Calculated properties

Calculations on La5Te3 (Pnma) with DFT (r2SCAN) yield a bulk modulus of 51 GPa.
With DFT (r2SCAN), we obtain for the AsGa4Sb3(100) surface (P-43m) an adsorption energy of whole CH4 in r2SCAN of -0.10 eV.
Calculations on AlTa8 (R-3) with DFT (r2SCAN) yield a shear modulus of 52 GPa and a Young's modulus of 143 GPa.
With DFT (r2SCAN), we obtain for Al24O48TiY7 (C2) a bulk modulus of 166 GPa.
With r2SCAN+rVV10, we obtain for Sc4TaN5 (C2/m) a shear modulus of 187 GPa and a Young's modulus of 447 GPa.
With hybrid DFT (HSE06), we obtain for tetragonal CaTiO3 (I4/mcm) a calculated band gap of 3.85 eV. Measurements on CaTiO3 (perovskite, Pnma) find a band gap of 3.56 eV.
Calculations on the (001) surface of Ba4Mo3O10 (I4/mmm) with the study of adsorption in HSE06 (starting from r2SCAN's structures) yield an adsorption energy of OH by HSE06 of -0.46 eV.
Calculations on Ga-site As (As_Ga) in beta-Ga2O3 (C2/m) with the study of a defect in HSE06 (with r2SCAN's lattice and size correction) yield a defect's donor level by HSE06, below the conduction-band bottom of 1.30 eV and a defect's deepest level by HSE06, from the nearer band edge of 1.30 eV.
Calculations on brownmillerite AlCa2MnO5 with DFT (r2SCAN) yield a largest atomic moment of 3.29 μB, a magnetisation of 0.44 T, a size of the spin polarisation at Fermi level of 100 % and a lead of parallel spins over the best other order of 5 meV per magnetic atom.
With r2SCAN+rVV10, we obtain for AsCo2Sn (P2_1/c) (remark: the magnetic order is undecided) a net magnetic moment of 0.00 μB/atom.
With r2SCAN+rVV10, we obtain for CrSbSe4 (P2/m) a calculated band gap of 0.00 eV.
Calculations on CuNaO2 (C2/m) with RPA on RPBE's orbitals, for r2SCAN's lowest face yield a surface energy by the RPA of 0.37 J/m².
With DFT (r2SCAN), we obtain for Ti3SnN2 (P63/mmc) a shear modulus of 101 GPa and a Young's modulus of 257 GPa.
With r2SCAN+rVV10, we obtain for BiSe4Y6 (Cmcm) a net magnetic moment of 0.00 μB/atom.
With DFT (r2SCAN), we obtain for As as a dilute alloying solute in MAX-phase CGaZr2 a heat of solution of As on C's site of -0.22 eV, a heat of solution of As on C's site at saturation of 1.85 eV and a change of volume by one atom of As on C's site of 14.2 Å³.
Calculations on BaGa2GeS6 (P1) with HSE06+D3 yield a calculated band gap of 3.68 eV. Experimentally, BaGa2GeS6 (trigonal, R3) has a band gap of 3.23 eV.